Within DFT-r2SCAN, a random alloy of Ga0.969B0.031N (F-43m) is found to have a volume per atom of 11 Å³/atom.
BaNiCl$_{5}$ (Immm) was studied in r2SCAN+U+rVV10, where its volume per atom equals 24 Å³/atom.
As on Se's site in Ag2SiSe3 (P21/c) (site 4e at 0.34 0.18 0.02) was studied in r2SCAN with HSE06 band edges, where its zero-phonon line (ZPL) for electron capture at q = 0 equals 0.97 eV, its structural relaxation energy after a defect of charge 0 captures an electron equals 0.23 eV, its ⟨ħω⟩ (e⁻ capture, initial q = 0) equals 32 meV, its Huang–Rhys factor S (lower bound, electron capture, q = 0) equals 7.3, its classical energy barrier to non-radiative electron capture by the defect in charge state 0 equals 0.58 eV and its E$_{em}$ (radiative e⁻ capture, initial charge 0) equals 0.73 eV.
The Si-C pair (Si$_{\mathrm{Al}}$–C$_{\mathrm{Al}}$) in alpha-aluminium oxide was studied in DFT-HSE06 (remark: C_Al–Si_Al(-2) has rearranged away from the named sites; the host may rearrange around C_Al–Si_Al(-2)), where its μ$_{spin}$(q = -2) equals 0 μB.
Within DFT-HSE06, the (110) facet of perovskite copper(II) selenite (terminated by O over Se, O, O and 2 Cu, from the bulk band edges) is found to have a conduction band minimum below the vacuum level of 4.5 eV.
Within DFT-HSE06, the H interstitial (H$_{\mathrm{i}}$) in Suzuki-type Na$_{6}$CdCl$_{8}$ is found to have an ε(-1/+1) − E$_{v}$ of 3.67 eV and an E$_{c}$ − ε(-1/+1) of 1.93 eV.
Li at the Cd position (Li$_{\mathrm{Cd}}$) in wurtz-kesterite Ag$_{2}$CdSnS$_{4}$ (in the growth limit that most favours this defect) was studied in r2SCAN+rVV10 with HSE06 band edges (remark: further charges may be stable), where its midgap formation energy equals 0.34 eV.
A neutral Ti vacancy (V$_{\mathrm{Ti}}$) in TiS (titanium(II) sulfide) (P$\bar{6}$m2) (under titanium-rich conditions) was studied in DFT-r2SCAN, where its unrelaxed defect formation energy equals 3.09 eV and its net moment change equals 0.0 μB.
Within DFT-r2SCAN, a random alloy of Sr0.2Ca1.8CuO3 (Immm) is found to have a mixing energy of 6.0 meV per atom, an Ω (regular solution model) of 0.202 eV per shared site, a net magnetic spin moment μ$_{spin}$ of 0.00 μB/atom, a theoretical density of 4.41 g cm⁻³ and a relative volume of mixing ΔV$_{mix}$/V$_{Vegard}$ of 0.1 %.
Within DFT-r2SCAN, the (001) facet of Sr$_{2}$ZnAl$_{3}$ (Cm) (terminated by Sr over Al and, on the other side, terminated by Sr over Zn) is found to have an averaged surface energy E$_{surf}$ of 0.56 J/m^2 and a mean tensile surface stress τ (in-plane average) of 0.5 N/m.
Within DFT-r2SCAN, the Li-La pair (Li$_{\mathrm{i}}$–La$_{\mathrm{Hf}}$) in baddeleyite-type hafnium dioxide (remark: some electrons of La_Hf–Li_i(-1) may be the host's own) is found to have an ε(-1/0) − E$_{v}$ of 4.76 eV.
O vacancy in NaGaO2 (Pna21) (site 4a at 0.04 0.59 0.36, in the growth that favours it most) was studied in r2SCAN with HSE06 band edges (remark: further charges may be stable), where its E$_{f}$(q = +2, E$_{F}$ = E$_{VBM}$) equals -3.66 eV, its E$_{f}$(q = +1, E$_{F}$ = E$_{VBM}$) equals -1.44 eV and its E$_{f}$(q = 0, E$_{F}$ = E$_{VBM}$) equals 0.54 eV.
Within DFT-HSE06, Al vacancy in GaAl3N4 (Cm) (site 2a at 0.75 0 0.08) is found to have an ε(-3/-2) − E$_{v}$ of 2.75 eV and an E$_{c}$ − ε(-3/-2) of 2.14 eV.
Dilute F at the P position (F$_{\mathrm{P}}$) in Pt$_{5}$InP (P4/mmm) was studied in DFT-r2SCAN, where its solution enthalpy at the solid solubility limit equals 4.30 eV and its solute-induced volume change equals 2.2 Å³ per solute atom.
Within DFT-HSE06, the O-N pair (O$_{\mathrm{Se}}$–N$_{\mathrm{Se}}$) in 2H-tungsten diselenide is found to have an ε(-1/0) − E$_{v}$ of 0.20 eV and an E$_{c}$ − ε(-1/0) of 1.24 eV.
Within DFT-r2SCAN, the (001) facet of SrRh$_{2}$P$_{2}$ (I4/mmm) (terminated by P over 2 Rh) is found to have an E$_{vac}$ − E$_{F}$ of 4.8 eV.
Within r2SCAN+rVV10, a random alloy of (Bi$_{x}$In$_{1-x}$)$_{2}$Se$_{3}$ (x = 0.75) (R$\bar{3}$m) is found to have a volume per atom of 28 Å³/atom.
La at the Sr position (La$_{\mathrm{Sr}}$) in SrZn$_{2}$As$_{2}$ (P$\bar{3}$m1) (in the growth limit that most favours this defect) was studied in r2SCAN with HSE06 band edges, where its E$_{f}$(q = +1, E$_{F}$ = E$_{VBM}$) equals -0.42 eV and its E$_{f}$(q = 0, E$_{F}$ = E$_{VBM}$) equals 0.71 eV.
Within DFT-r2SCAN, the (101) facet of NiIr (I4$_{1}$/amd) (terminated by Ni over Ir) is found to have a Δz of surface Ni (positive away from the slab center) of -0.11 angstrom.
Re on Mo's site in WMoS4 (P-6m2) was studied in r2SCAN+rVV10 with HSE06 band edges, where its 300 K emission peak width (FWHM) for capture of a VBM hole by the 0 charge state equals 0.24 eV.
Within r2SCAN with HSE06 band edges, a S-on-Zn antisite defect (S$_{\mathrm{Zn}}$) in Zn$_{4}$P$_{6}$N$_{12}$S (I$\bar{4}$3m) is found to have an ε(+2/+3) − E$_{v}$ of 0.11 eV, an E$_{c}$ − ε(+2/+3) of 5.71 eV, an ε(+1/+2) − E$_{v}$ of 0.86 eV, an E$_{c}$ − ε(+1/+2) of 4.96 eV, an ε(0/+1) − E$_{v}$ of 1.65 eV and an E$_{c}$ − ε(0/+1) of 4.17 eV.
Within DFT-r2SCAN, the (001) facet of Y$_{3}$Mg$_{2}$Ir$_{2}$PtZn (Amm2) (terminated by Zn over 2 Y) is found to have an E$_{vac}$ − E$_{F}$ of 3.0 eV.
The (100) facet of Sr$_{4}$ZnIn$_{3}$ (P4/mmm) (terminated by half a plane of Sr over ZnIn$_{3}$) was studied in DFT-r2SCAN, where its E$_{vac}$ − E$_{F}$ equals 2.6 eV.
A random alloy of Ba1.8Ca0.2CuO3 (Immm) was studied in DFT-r2SCAN, where its mean nearest-neighbour Ba–O distance equals 2.75 angstrom and its mean nearest-neighbour Ca–O distance equals 2.60 angstrom.